Task: estimate the DD-PBE0 result for amorphous indium zinc oxide (2:1 In:Zn) with one O replaced by N (at an O site originally bonded to In at 2.10 Å, In at 2.18 Å, In at 2.26 Å, In at 2.26 Å, Fermi level at the conduction band minimum, against ½N2 and ½O2) (remark: a learned potential made the glass; not checked against measurements, and a related check on crystals missed; a single hole may be bound too weakly; one site in one model).
Answer: defect formation energy, q = 0 4.91 eV

Q: What does ωB97M-V//ωB97X-D3(BJ) give for the exchange reaction Si(OCH3)4(g) + SiH2Cl2(g) → SiCl(OCH3)3(g) + SiH2ClOCH3(g) (remark: not checked against measurements; part of the path wasn't followed, so the barrier may be higher)?
A: The activation enthalpy at 298 K relative to the separated reactants on the singlet surface is 79.3 kJ mol⁻¹.

Q: What does rev-vdW-DF2 on r²SCAN+rVV10 geometries give for single Pd atom on Se-deficient freestanding monolayer 1T-PtSe2, one Se atom removed from the top surface (remark: the same calculation in r2SCAN+rVV10 missed its lab check)?
A: The binding strength at the deepest site, measured from the isolated atom (positive if bound) is 4.32 eV, the energy at the penetration transition state, referenced to the free atom is -1.33 eV, the energy change from an adatom on the pristine sheet to the most stable site is -1.89 eV and the energy relative to an adatom on the pristine sheet at the transition state for passing through is 1.11 eV.

Q: What does HSE06 hybrid DFT give for the H–vacancy complex (H_i–V_B) in h-BN (at the measured lattice, charge 0, spin 1, about C2v symmetry, nucleus: B with 3 N at 1.44 to 1.45 Å, 3.7 Å from the atom with the most spin, mean of 2 alike)?
A: The ¹¹B nuclear quadrupole coupling eQV_zz/h is 3.70 MHz, the asymmetry parameter of the electric-field-gradient (EFG) tensor is 0.03, the Voronoi spin population of the atom is 0.008 electrons, the integrated s spin density inside the atomic PAW sphere is 0.002 electrons and the integrated p spin density inside the atomic PAW sphere is 0.006 electrons.

Task: estimate the r2SCAN meta-GGA result for a Ga atom (bonded to 6 O; 3.79 Å from the defect) at interstitial H (charge +1; as a hydroxyl; nearest metals In at 2.6 Å, Ga at 2.6 Å, In at 2.8 Å, In at 3.1 Å and In at 3.1 Å) in amorphous phase of In-Ga-Zn-O with 3:2:1 cation stoichiometry (remark: not checked against measurements; a learned potential made the glass; includes a lasting rearrangement of the glass; without the cell's charged background, about 0.2 eV higher per unit of positive charge; with the core hole its sign may differ).
Answer: initial-state chemical shift of the Ga 1s binding energy from its mean in the defect-free film -0.30 eV and defect-induced initial-state shift in the Ga 1s binding energy of the same atom -0.03 eV

Q: What does r2SCAN meta-GGA give for an O atom (bonded to 2 In and 1 Zn; 3.15 Å from the defect) at an O vacancy (charge +2; the missing O was bonded to 1 In, 1 Ga and 2 Zn; nearest metals Zn at 2.3 Å, In at 2.7 Å, Zn at 2.7 Å, Ga at 2.9 Å and Ga at 3.3 Å) in amorphous phase of In-Ga-Zn-O with 3:1:2 cation stoichiometry (remark: not checked against measurements; a learned potential made the glass; without the cell's charged background, about 0.2 eV higher per unit of positive charge; with the core hole its sign may differ)?
A: The initial-state chemical shift of the O 1s binding energy from its mean in the defect-free film is -0.54 eV and the defect-induced initial-state shift in the O 1s binding energy of the same atom is 0.18 eV.

Task: estimate the rev-vdW-DF2//r²SCAN+rVV10 result for the removal of one surface atom as MoO3(g) on O-substituted monolayer MoS2 with 11.5 S atoms per nm² replaced (1.40 nm² cell) (remark: not checked against measurements; an upper bound).
Answer: lowest removal energy found among the sites, with any ligands supplied by the surface 10.29 eV

Q: What does r2SCAN meta-GGA give for a N substitutional on O (NO) in beta-Ga2O3 (on the O site with 3 Ga neighbours at a mean 1.91 Å, net spin 1 μB at charge +2 and 0 μB at charge +1, in a metastable form at charge +1) (remark: from an extrapolated curve; such values missed their lab check)?
A: The relaxation energy in charge state +2, from the equilibrium geometry of charge state +1 is 1.68 eV and the Huang-Rhys parameter for charge state +2, from the relaxed geometry of charge state +1 is 53.

Q: What does B3LYP-D4/C-PCM give for the aqueous cleavage of the Si-O bond of Si(CH3)3-OSi(OH)3 (a cluster model of a silylated oxide or low-k film) by HF with HCl (3 further explicit waters, etchant at 1 mol/L, its parts already together, direct path with no adduct) (remark: this method missed its lab check)?
A: The rise in G at 25 °C evaluated between the same two points as the ωB97M-V barrier is 98.6 kJ mol⁻¹.

Q: What does DD-PBE0 on HSE06 geometries give for the vacancy–Cl complex (VO–ClO) in monoclinic ZrO2 (No. 14) (charge -2, spin 1/2, on the O site with 4 Zr at a mean 2.21 Å and the O site with 3 Zr at a mean 2.09 Å, about C1 symmetry, nucleus: Zr with 7 O at 2.05 to 2.40 Å, 5.65 Å from the atom with the most spin) (remark: not checked against measurements)?
A: The ⁹¹Zr quadrupole coupling constant CQ is 23.2 MHz.

Q: What does rev-vdW-DF2 give for Ir(EtCp)(chd) adsorbed on Ir(111) (chd: 1,3-cyclohexadiene)?
A: The nearest surface Ir distance from adsorbate C is 2.12 angstrom, the longest C–C bond in the adsorbed species is 1.54 angstrom, the longest iridium-carbon bond length in the adsorbate is 2.43 angstrom, the Ir–H bond length in the adsorbate is 1.84 angstrom and the C–H bond length in the adsorbate is 1.25 angstrom.

Q: What does harmonic transition-state theory on optB88-vdW//rev-vdW-DF2 give for the reaction Ru(acac)2(CO)2* → Ru(CH3C(O)CC(CH3)O)(acac)(CO)2* + H* on Al-terminated RuAl(100) (acac: acetylacetonate) (remark: the same calculation in rev-vdW-DF2 missed its lab check on barriers; a bond is so stretched that an adsorbate may be little more than its pieces)?
A: The log10 of the reverse rate constant in s⁻¹ at 300 °C, per site at unit coverages is -5.5.

Q: What does transition-state theory on r²SCAN+rVV10 (no better than guessing on published processes) give for the initial uptake of tetrakis(dimethylamido)hafnium after the inhibitor acetylacetone (enol) (100 Pa; a full layer wherever it stays) on clean Co(0001) compared with amorphous HfO2 with an OH density of 6.7 nm⁻² (precursor at 10 Pa) (remark: this method missed its lab check on sticking probabilities; first steps on ideal surfaces, not a film's selectivity; one patch of a glass that a learned potential made; the limits are for a further step that takes 1 s or no time; this approach missed its lab check on selectivity; uptake on Co(0001) is rough; uptake on HfO2 may be too low)?
A: The lower estimate of log10 of the relative uptake rate, Co(0001) vs. HfO2, at T = 150 °C is -10.3, the lower estimate of log10 of the relative uptake rate, Co(0001) vs. HfO2, at T = 250 °C is -8.1, the lower estimate of log10 of the relative uptake rate, Co(0001) vs. HfO2, at T = 350 °C is -6.6, the upper limit of the log10 uptake-rate ratio Co(0001)/HfO2 at 150 °C is -3.5, the upper limit of the log10 uptake-rate ratio Co(0001)/HfO2 at 250 °C is 0.1 and the upper limit of the log10 uptake-rate ratio Co(0001)/HfO2 at 350 °C is 2.2.

Task: estimate the ωB97M-V//PBE0-D3(BJ) result for the gas-phase reaction SiH3Et → SiH4 + C2H4 (remark: not checked against measurements).
Answer: ΔH_rxn at 298 K 123.8 kJ mol⁻¹, reaction Gibbs free energy at 298 K and 1 bar 86 kJ mol⁻¹, reaction Gibbs free energy at 500 K and 1 bar 61 kJ mol⁻¹ and reaction Gibbs free energy at 700 K and 1 bar 36 kJ mol⁻¹

Q: What does DD-r²SCAN give for Rh on Ga's site in wurtzite GaN (P63mc) (net spin 0 μB at charge +2 and 1 μB at charge +1)?
A: The ΔQ in the one-dimensional configuration coordinate diagram (+2/+1) is 1.53 amu^½ Å and the maximum displacement of any atom between the q = +2 and q = +1 geometries is 0.14 angstrom.

Task: estimate the r²SCAN on r²SCAN+rVV10 geometries result for a substrate-free HfO2 film 6 cation layers thick, cut parallel to the (001) plane of the non-polar Pbcn crystal (indexed on a 4.9 × 5.7 × 5.2 Å cell, with 2 H2O taken up on each face per 28 Å² cell) (remark: not checked against measurements).
Answer: E − E_ref (ref.: bulk monoclinic P21/c with isolated H2O at 0 K) 20.6 meV per cation and polymorph energy of the bulk from which the slab was cut, measured from the monoclinic (P21/c) bulk 92.7 meV per cation

Q: What does rev-vdW-DF2 on r²SCAN+rVV10 geometries give for one Xe atom on free-standing graphene with a ten-atom hole (two fused rings) whose 8 rim atoms each carry one H (remark: r2SCAN+rVV10 missed its lab check on the few such cases measured)?
A: The E(physisorbed system) − E(clean surface) − E(free adsorbate) is -0.163 eV.

Task: estimate the r²SCAN ΔSCF result for a Hf atom (bonded to 7 O at 2.03 to 2.82 Å; 3.0 Å from the defect's centre; 2.8 Å into the amorphous HfO2 from the electrode's outer plane) at F on N's site (in the electrode's outer plane) in a stack of amorphous HfO2 between TiN(001) electrodes with 5.2 more O per nm² (remark: atoms' shifts narrowly missed their lab check; one small model of the interface; the stack has a lower, rebuilt form; includes a wider rearrangement of the stack; atoms move off their sites; a final state screened by an electron from the metal, up to 1 eV under the poorly screened one; the oxide's binding energies are probably too high).
Answer: Hf 4f BE shift vs. HfF4(g) (solid from EF, gas from E_vac) -8.49 eV

Q: What does HSE06 hybrid DFT give for interstitial F in amorphous In-Zn oxide (In:Zn = 1:2) (mean over sites, Fermi level at the conduction band minimum, against ½F2) (remark: a learned potential made the glass; not checked against measurements)?
A: The defect formation energy, q = -1 is -2.90 eV.

Task: estimate the PBEsol on rescaled r²SCAN geometries result for a free-standing 0.44 nm thick (101) film of Al3Ti (I4/mmm) (D022 structure, 5 atomic layers, both faces Al-terminated and cut 0.87 Å above the next Al layer, 300 K, current along [1-1-1]) (remark: not checked against measurements; functionals differ widely on its moments).
Answer: ballistic conductance divided by width (Gb/W) 3.23 G₀/nm, Sharvin conductance per unit cross section GSh/A 0.575 ×10¹⁵ S/m², ballistic conductance per area normalized to the bulk value 1.12 and conductivity relative to bulk at the same constant relaxation time 0.960

Q: What does r²SCAN+rVV10 give for Pca2₁ HfO2 with 18.8% Lu on cation sites, compensated by vacancies on 4.69% of O sites (stress-free, one quasi-random Hf26Lu6O61 cell) (remark: the polar phase is strongly distorted; a more distorted form of the stress-free polar phase is lower)?
A: The average AIM (Bader) charge of Lu is 2.22 e, the average AIM (Bader) charge of Hf is 2.72 e and the average AIM (Bader) charge of O is -1.38 e.

Q: What does r²SCAN+rVV10//rev-vdW-DF2 give for NH2NH on CH2CHCH2-precovered Rh(111) (3.0 CH2CHCH2/nm²) (1.01 nm² cell) (remark: the same calculation in rev-vdW-DF2 missed its lab check on clean surfaces; the slab's lower magnetic state isn't used)?
A: The formation energy w.r.t. NH3(g) + H2(g) is 0.87 eV and the change in adsorbate binding energy from the clean surface (positive = weakened, negative = strengthened) is 0.45 eV.

Task: estimate the DFT-LDA result for polar orthorhombic (Pca21) Hf0.5Zr0.5O2 with Ce on 6.25% of the cation sites ((001) film at +2% biaxial strain, one quasi-random Hf15Zr15Ce2O64 cell, single domain, axis 1 the long one and 3 along the polarization as counted from fluorite) (remark: not checked against measurements).
Answer: stiffness matrix element C11 310 GPa, stiffness matrix element C22 375 GPa, stiffness matrix element C33 344 GPa, stiffness matrix element C23 120 GPa, stiffness matrix element C13 99 GPa and stiffness matrix element C12 110 GPa

Q: What does rev-vdW-DF2 give for N in place of one Si atom 0.3 Å below the Si-terminated C49-TiSi2(021) surface (axes a < c < b, N relaxes off the site) (remark: the real surface would probably be partly covered by its own adatoms)?
A: The signed vertical distance of N above the clean slab's top atoms is 0.00 angstrom, the distance of N from the ideal lattice position is 1.94 angstrom, the shortest N–Si distance is 1.75 angstrom, the shortest N–Ti distance is 1.99 angstrom, the N Bader charge is -1.65 e and the maximum atomic displacement d_max in the host is 0.24 angstrom.

Task: estimate the PBEsol on HSE06 geometries result for La on Zr's site in HfZrO4 (Pc) (polar orthorhombic phase, Hf and Zr in alternate (001) planes, charge 0, spin 1/2, about C1 symmetry, nucleus: La with 8 O at 2.30 to 2.94 Å, part of the defect, 2.32 Å from the atom with the most spin) (remark: a lower, rearranged state exists; the isotropic part lacks core polarization).
Answer: isotropic HFCC for lanthanum-139 74.0 MHz and axial component T of the ¹³⁹La A-tensor (A∥ = a_iso + 2T) 53.2 MHz

Task: estimate the PBEsol on r²SCAN geometries result for Zr substituting for Ru at the unstable stacking fault for 1/3[1-100] slip on (0001) in hexagonal Ru (No. 194) (remark: not checked against measurements; the reference site may not be converged).
Answer: segregation energy at the site closest to the fault plane (negative = bound) -0.705 eV

Task: estimate the r2SCAN meta-GGA result for a vacancy of O next to interstitial H in rutile SnO2 (P42/mnm) (charge +1, atom: O with 3 Sn at 2.05 to 2.10 Å, 2.6 Å from the defect) (remark: the H fills the vacancy).
Answer: ground-state Bader charge of O -1.26 e and change in O Bader charge relative to the perfect crystal 0.03 e

Task: estimate the ωB97M-V//ωB97X-D3(BJ) result for gaseous Si(NHSiMe3) (name: (trimethylsilylamido)silicon).
Answer: Si 3p AO contribution to the ionized MO (vertical ionization) 94 % and hole-orbital RMS radius (vertical ionisation) 1.8 angstrom

Q: What does PBE0-D3(BJ)//ωB97X-D3(BJ) give for the gas-phase reaction MoOCl4 + Si(OH)(OSiH3)3 → MoO(OSi(OSiH3)3)Cl3 + HCl (second reactant: a molecular model of a lone silanol; surface modeled: silica) (remark: not checked against measurements; the new group bends back onto the metal, which a surface may not allow)?
A: The ΔrH(298 K) is -32.3 kJ mol⁻¹.

Q: What does r2SCAN meta-GGA give for Mo interstitial in hydrogenated amorphous silicon carbonitride (a-SiCN:H, 39 at.% H) (charge +1, mean over cells) (remark: not checked against measurements; the glass is a bond-switching model; an electronic state is unsure; a saddle is unconfirmed; a lower path may be missing)?
A: The barrier to diffuse 10 Å from its lowest-energy site is 2.78 eV.

Task: estimate the PBEsol (partly with r²SCAN force constants) + T-matrix and Boltzmann transport result for an Y substitutional on In (YIn) in rhombohedral ZnInGaO4 (zinc indium gallium oxide) (No. 160) (ordered model, neutral, 1e20 defects/cm³) (remark: the same calculation in r2SCAN missed its lab check; the real, disordered material conducts heat much less well).
Answer: mode-averaged phonon scattering rate at 0.5 THz due solely to defect-induced mass disorder 0.00084 ns⁻¹, mode-averaged phonon scattering rate at 1 THz due solely to defect-induced mass disorder 0.013 ns⁻¹, mode-averaged phonon scattering rate at 1.5 THz due solely to defect-induced mass disorder 0.077 ns⁻¹, mode-averaged phonon scattering rate at 2 THz due solely to defect-induced mass disorder 0.21 ns⁻¹, mode-averaged phonon scattering rate at 3 THz due solely to defect-induced mass disorder 8.9 ns⁻¹ and mode-averaged phonon scattering rate at 4 THz due solely to defect-induced mass disorder 5.7 ns⁻¹

Task: estimate the rev-vdW-DF2//r²SCAN+rVV10 result for the reaction H(surface) + 1/2 F2(g) → F(surface) + 1/2 H2(g) on Si0.5Ge0.5(100)-(2×1), one H on each dimer atom, with 4.9 H nm⁻² subsequently substituted by F (1.23 nm² cell) (remark: r2SCAN+rVV10 missed its lab check on metals; a rebuilt layer, which a real surface needn't reach; one random arrangement of the alloy).
Answer: average reaction energy from zero to this coverage -3.61 eV